First-principles data

compound; space group; case; theory; remark; result
loss of one Cl atom from adsorbed MoO2Cl2 to the Mo(110) surface, leaving MoO2Cl* and Cl*, at a hydrogen precoverage of 5.3 atoms per nm²; -; cell cross-section 1.12 nm^2; harmonic transition-state theory on RPBE//rev-vdW-DF2; "it may split as it lands; may be too fast, as any rise to the separated fragments isn't counted"; "log10 of the forward rate constant in s⁻¹ (200 °C) 7.8; log10 of the forward rate constant in s⁻¹ (300 °C) 8.7; log10 of the forward rate constant in s⁻¹ (400 °C) 9.3"
amorphous Ga-Zn mixed oxide with a molar Ga-to-Zn ratio of 5:1; -; "O atom (bonded to 3 Ga; 2.34 Å from the defect) at interstitial H (charge -1; as a hydroxyl; nearest metals Ga at 2.3 Å, Ga at 2.4 Å, Ga at 2.4 Å, Ga at 2.9 Å and Ga at 3.0 Å)"; r²SCAN; "not checked against measurements; a learned potential made the glass; metals trap two of the electrons, and in HSE06 such forms are almost never as stable as charge +1; without the cell's charged background, about 0.2 eV higher per unit of positive charge; with the core hole its sign may differ"; "initial-state O 1s binding-energy shift (relative to its element's mean in the defect-free film) -0.14 eV; initial-state O 1s binding-energy shift (relative to the same atom without the defect) -0.11 eV"
As1 In4 P3; P-43m, #215; hydrogen-on-phosphorus substitution, chemically ordered alloy, growth conditions giving the lowest formation energy, Δμ(H) = -0.71 eV, Δμ(P) = -0.7 eV with respect to elemental H and P; r²SCAN+rVV10 with HSE06 band edges; not checked against measurements; "formation energy with Fermi level at valence band top (charge +2) 1.57 eV; formation energy with Fermi level at valence band top (charge +1) 2.24 eV; formation energy with Fermi level at valence band top (charge 0) 2.40 eV; formation energy with Fermi level at valence band top (charge -1) 3.90 eV; formation energy with Fermi level at valence band top (charge -2) 5.25 eV; formation energy with Fermi level in mid gap 2.40 eV"
quartz (silica); P3_221, #154; complex formed by a boron-on-silicon substitution and a phosphorus-on-silicon substitution, charge -1, spin 1/2, about C1 symmetry, nucleus: O with 1 P at 1.61 Å and 1 Si at 1.62 Å, 1.61 Å from the atom with the most spin, the higher in isotropic coupling's size of 2 such; HSE06; this charge is never the stable one; net p spin on the atom (in its PAW sphere) 0.018 electrons
gaseous VI3; -; name: vanadium triiodide; ωB97M-V//ωB97X-D3(BJ); spin-contaminated; change in the cation's energy on relaxing from the neutral's geometry -0.15 eV
m-hafnium oxide; -; complex formed by interstitial hydrogen and interstitial nitrogen, charge +2, C1 symmetry, local vibrational mode: the highest of 4, mainly a stretch of N-H; r²SCAN; the structure may be metastable in r2SCAN; "harmonic wavenumber 3244 cm-1; harmonic wavenumber (D in place of the defect's H) 2376 cm-1; harmonic wavenumber (¹⁵N in place of ¹⁴N at the defect's N) 3237 cm-1"
gas-phase dissociative ionization e⁻ + PMe2Ph → PMe2⁺ + Ph + 2 e⁻; -; -; ωB97M-V//ωB97X-D3(BJ); not checked against measurements; thermochemical threshold energy at 0 K 11.38 eV
β-silicon nitride; -; arsenic-on-silicon substitution, M_tot = 1 μ_B at q = -4, M_tot = 0 μ_B at q = -5; HISS; "it has rearranged away from the named sites; one charge is never the lowest (negative U); an unsure charge correction; this method missed its lab check"; "transition level above valence band (-4/-5) 6.02 eV; transition level below conduction band (-4/-5) 0.60 eV"
As dangling-bond defect (two As–Ga back bonds, one As–Al) in the interfacial region of Al2O3 on As-terminated GaAs(001); -; 1.0 Å into the GaAs from interface 2, the lower As-terminated (001) face of GaAs against Al2O3, total charge 0, reaction: among the atoms of As• + HF, a step that breaks As-H and Al-F and forms As-H and Al-F; LC-ωPBE + transition-state theory with a kT/h prefactor; "one path at one site in one model; a more direct path may be much lower; the dangling bond's spin starts on another atom; an end point may not be fully relaxed; more than one step, with one saddle converged; not checked against measurements"; "log10 of the zero-point-corrected forward rate per second (at 125 °C) -10.3; log10 of the zero-point-corrected forward rate per second (at 400 °C) -0.6; log10 of the zero-point-corrected reverse rate per second (at 125 °C) 6.2; log10 of the zero-point-corrected reverse rate per second (at 400 °C) 9.2"
a free-standing (110) film of 10 cation layers cut from rock salt (Fm-3m) MgO; -; 2×2 cell, with 2 HF taken up on each face per 50 Å² cell; PBEsol on r²SCAN+rVV10 geometries; not checked against measurements; "surface energy (mean of both faces, relative to the crystal and free HF at 0 K) 0.42 J/m2; energy relative to the bulk rock salt (Fm-3m) phase and free HF at 0 K 65.3 meV per cation; energy change from the bare film (per HF taken up, negative if favorable) -3.006 eV"
BHCl2/Cu(111) adsorption system; -; -; rev-vdW-DF2; this method missed its lab check; "adsorption energy (negative if bound) -0.67 eV; formation energy (against HCl(g), BH3(g) and H2(g)) -2.46 eV"
aqueous reaction H15FSi10 (SMILES F[SiH]1[SiH]2[SiH2][SiH]3[SiH2][SiH]([SiH2]2)[SiH2][SiH]1[SiH2]3) + H2O → H17FOSi10 (SMILES O[SiH](F)[SiH]1[SiH2][SiH]2[SiH2][SiH2][SiH2][SiH]([SiH2]2)[SiH2]1); -; 1 M in pure H2O, no dissociation, no explicit solvent waters; DLPNO-CCSD(T)/CBS//B3LYP-D4 plus ωB97M-V/SMD solvation; checked against only a few measurements; Gibbs energy of reaction at 25 °C -52.9 kJ/mol